We ran PET-MAD-S 1.6 (machine-learned potential) on a neutral Pd antisite on the Sc site in Pd1 Pt1 Sc2 (Fm-3m, No. 225) (relative to the pure elements, supercell of 32 atoms) and found that its ΔE<sub>f</sub> is 0.5 eV.
We ran PET-OMat-S (machine-learned potential) on a neutral S vacancy (site 1 of 3) in MgHf4S8 (C2/m) (26-atom cell, from the pure elements) and found that its ΔE<sub>f</sub> is 3.9 eV.